According to SOGGA, orthorhombic In6TiSc5 (001) (No. 71) (19.9 Å thick) has a vacuum work function of 3.8 eV.
According to r2SCAN+SOC, trigonal NbZr2CN2 (11-20) (No. 164) (9.6 Å thick) has a vacuum work function of 2.9 eV.
At the DFT-LDA level, tetragonal Ga3AgBa (100) (No. 107) (9.0 Å thick) shows a vacuum work function of 3.3 eV.
According to DFT (r2SCAN), the (010) surface of La5FeAg2 (Pbam) (18.3 Å film) has a vacuum work function of 3.0 eV.
According to HSEsol, monoclinic Al3Cu2Sr4 (110) (No. 12) (15.5 Å thick) has a vacuum work function of 2.6 eV.
According to DFT (PBEsol), orthorhombic NbHf3VC5 (010) (No. 44) (9.0 Å thick) has a vacuum work function of 3.9 eV.
At the HISS+SOC level, orthorhombic TiHfC2 (100) (No. 59) (9.5 Å thick) shows a vacuum work function of 3.5 eV.
At the DFT (r2SCAN) level, orthorhombic Ag3Au2 (001) (No. 71) (14.3 Å thick) (remark: doubtful) shows a vacuum work function of 4.2 eV.
According to DFT (r2SCAN), tetragonal Ag8As (100) (No. 139) (8.7 Å thick) (remark: doubtful) has a vacuum work function of 4.3 eV.
At the hybrid DFT (HSE06) level, the (110) surface of OsAl (Pm-3m) (12.7 Å film) shows a vacuum work function of 4.9 eV.
At the HSEsol level, the (010) surface of Ti2Nb3N5 (C2/m) (4.3 Å film) shows a vacuum work function of 2.6 eV.
According to r2SCAN+rVV10, hexagonal SnCoTi (10-10) (No. 194) (11.4 Å thick) has a vacuum work function of 4.9 eV.
According to optPBE-vdW, the (101) surface of NbSn2 (I4/mcm) (4.3 Å film) has a vacuum work function of 4.4 eV.
According to DFT (PBEsol), a (001)-oriented film of Ag8Y3 (~11 Å thick ({210} of the parent cubic lattice), outermost Ag replaced by Au) has a vacuum work function of 4.2 eV.
At the EV93 level, orthorhombic AlZn2Rh3 (010) (No. 65) (12.6 Å thick) shows a vacuum work function of 4.3 eV.
At the DFT-LDA level, the (100) surface of ScFe4P2 (P42/mnm) (10.2 Å film) shows a vacuum work function of 5.0 eV.
According to r2SCAN+SOC, the (101) surface of Ta6Mo (I4/mmm) (9.6 Å film) has a vacuum work function of 3.7 eV.
At the hybrid DFT (HSE06) level, tetragonal Hf2CN (100) (No. 129) (9.7 Å thick) shows a vacuum work function of 3.1 eV.
At the hybrid DFT (HSE06) level, the (010) surface of TaRu3Co2Al4 (Amm2) (8.4 Å film) (remark: doubtful) shows a vacuum work function of 4.6 eV.
At the optPBE-vdW level, tetragonal AgCaSr (110) (No. 107) (10.7 Å thick) shows a vacuum work function of 2.9 eV.
According to DFT (r2SCAN), a (010)-oriented film of Pt5Mo (~12 Å thick, outermost Pt replaced by Au) has a vacuum work function of 5.2 eV.
At the DFT-LDA level, cubic GaCuZr (110) (No. 216) (6.3 Å thick) shows a vacuum work function of 4.2 eV.
At the DFT (r2SCAN) level, the (100) surface of ThRh2B2C (I4/mmm) (7.7 Å film) shows a vacuum work function of 4.1 eV.
According to DFT (PBEsol), orthorhombic AlAu2 (110) (No. 36) (9.6 Å thick) has a vacuum work function of 4.7 eV.